First-principles data

With MEAM (force field), we obtain for Al (-1% (110) biaxial strain) an energy relative to the unstrained cell of 1.252 meV/atom and a mean in-plane stress, positive in tension of -1.218 GPa.

With PBE, we obtain for InP (+1.5% biaxial (111) strain at constant perpendicular cell length) an energy relative to the unstrained cell of 4.639 meV/atom and a mean in-plane stress, positive in tension of 2.088 GPa.

Calculations on Ni3Si (Pm-3m) (-2.4% uniaxial strain along [110]) with GFN1-xTB (tight binding) yield an energy relative to the unstrained cell of 1.293 meV/atom and a uniaxial stress, positive in tension of -1.586 GPa.

With PBEsol+D3(BJ), we obtain for tetragonal Al2BAs3 (No. 119) (-1.5% biaxial (110) strain at constant perpendicular cell length) an energy relative to the unstrained cell of 5.554 meV/atom and a mean in-plane stress, positive in tension of -3.265 GPa.

Calculations on θ-TaN (uniaxial [0001] strain of +3%) with PET-MAD-S 1.6 (machine-learned potential) yield an energy relative to the unstrained cell of 19.28 meV/atom and a uniaxial stress, positive in tension of 18.63 GPa.

Calculations on rhombohedral KNbO3 (R3m) (+1% uniaxial strain along [0001], other dimensions held) with PET-OMAD-S (machine-learned potential) yield an energy relative to the unstrained cell of 0.894 meV/atom and a uniaxial stress, positive in tension of 2.170 GPa.

With vdW-DF-cx, we obtain for zinc-blende CdSe (No. 216) (+0.8% (001) biaxial strain) an energy relative to the unstrained cell of 0.351 meV/atom and a mean in-plane stress, positive in tension of 0.290 GPa.

Calculations on wurtzite MgSe (P63mc) (-2% biaxial strain in the (0001) plane) with PET-OMat-S+D3(BJ) (machine-learned potential) yield an energy relative to the unstrained cell of 5.043 meV/atom and a mean in-plane stress, positive in tension of -1.585 GPa.

Calculations on MgZnSe2 (R-3m) (+2% biaxial strain in the (0001) plane, other dimensions held) with PBEsol yield an energy relative to the unstrained cell of 7.537 meV/atom and a mean in-plane stress, positive in tension of 3.260 GPa.

With PET-MAD-S 1.6+D3(BJ) (machine-learned potential), we obtain for TiSiC2 (R3m) (+2% biaxial strain in the (0001) plane, other dimensions held) an energy relative to the unstrained cell of 12.71 meV/atom and a mean in-plane stress, positive in tension of 8.361 GPa.

Calculations on SiC (P3m1) (+0.75% biaxial strain in the (0001) plane) with PBE yield an energy relative to the unstrained cell of 1.926 meV/atom and a mean in-plane stress, positive in tension of 3.908 GPa.

Calculations on tetragonal GaAl2N3 (No. 139) (-2.25% biaxial (100) strain at constant perpendicular cell length) with r2SCAN yield an energy relative to the unstrained cell of 20.40 meV/atom and a mean in-plane stress, positive in tension of -17.59 GPa.